[PBEsol] antifluorite beryllium carbide, (001) plane strained biaxially by +1.6%: density = 2.416 g/cm³, mean distance to the nearest neighbour = 1.886 Å, shortest distance from C to its first shell of neighbours = 1.886 Å, longest distance from C to its first shell of neighbours = 1.886 Å, strain normal to the (001) plane = -0.093 % [lab value: unstrained Be2C (Fm-3m): density = 2.44 g/cm³ (ceramic, true specific gravity)]
[PBEsol] L12 trititanium aluminide: density = 4.424 g/cm³, mean distance to the nearest neighbour = 2.829 Å, lattice constant a = 4.001 Å, mean distance from Al to its 12 nearest neighbours = 2.829 Å, mean distance from Ti to its 12 nearest neighbours = 2.829 Å [lab value: Ti3Al (P63/mmc): density = 4.2 g/cm³]
[PBEsol] Li₄ICl₃ in Pm3̄m, #221: density = 2.845 g/cm³, mean distance to the nearest neighbour = 2.670 Å, lattice constant a = 5.341 Å, mean distance from Cl to its 6 nearest neighbours = 2.670 Å, mean distance from I to its 6 nearest neighbours = 2.670 Å
[PBEsol] B3 beryllium selenide: density = 4.298 g/cm³, mean distance to the nearest neighbour = 2.227 Å, lattice constant a = 5.142 Å, mean distance from the Be site to its 4 nearest neighbours = 2.227 Å [lab value: density = 4.315 g/cm³ (sphalerite), a = 5.139 Å (sphalerite, 298 K)]
[r²SCAN] Hf₂CP in R3m, #160: density = 8.563 g/cm³, mean distance to the nearest neighbour = 2.252 Å, lattice constant a = 3.699 Å, lattice constant c = 19.64 Å, mean distance from the P site to its 4 nearest neighbours = 2.513 Å
[PBEsol] Cr3Si-type Nb₃Sb, uniaxial [001] strain of -2.4%: density = 9.367 g/cm³, mean distance to the nearest neighbour = 2.668 Å, shortest distance from Nb to its first shell of neighbours = 2.556 Å, longest distance from Nb to its first shell of neighbours = 3.215 Å, mean transverse strain = 0.643 % [lab value: unstrained Nb3Sb (β-W, Pm-3n): density = 9.126 g/cm³]
[PBEsol] InMg₃C in Pm3̄m, #221: density = 3.748 g/cm³, mean distance to the nearest neighbour = 2.413 Å, lattice constant a = 4.456 Å, mean distance from the Mg site to its 2 nearest neighbours = 2.228 Å
[PBEsol] CuRh3 in Pm-3m: density = 11.79 g/cm³, mean distance to the nearest neighbour = 2.646 Å, lattice constant a = 3.743 Å, mean distance from Rh to its 12 nearest neighbours = 2.646 Å, mean distance from Cu to its 12 nearest neighbours = 2.646 Å
[PBEsol] Ta₂TiC₃ in I4/mmm, #139: density = 11.60 g/cm³, mean distance to the nearest neighbour = 2.162 Å, lattice constant a = 3.113 Å, lattice constant c = 13.17 Å, mean distance from the Ti site to its 6 nearest neighbours = 2.192 Å
[r²SCAN] lead diselenide in P4₂/mnm, #136: density = 6.515 g/cm³, mean distance to the nearest neighbour = 2.792 Å, lattice constant a = 6.668 Å, lattice constant c = 4.187 Å, mean distance from the Se site to its 3 nearest neighbours = 2.817 Å
[r²SCAN] Ti₂ZrVN₄ in P4/mmm, #123: density = 6.047 g/cm³, mean distance to the nearest neighbour = 2.061 Å, lattice constant a = 3.060 Å, lattice constant c = 8.617 Å, mean distance from the V site to its 6 nearest neighbours = 2.136 Å
[PBEsol] Bi₂Cs in Fd3̄m, #227: density = 8.247 g/cm³, mean distance to the nearest neighbour = 3.593 Å, lattice constant a = 9.609 Å, mean distance from the Cs site to its 16 nearest neighbours = 4.028 Å [lab value: a = 9.76 Å (C15 Cu2Mg type)]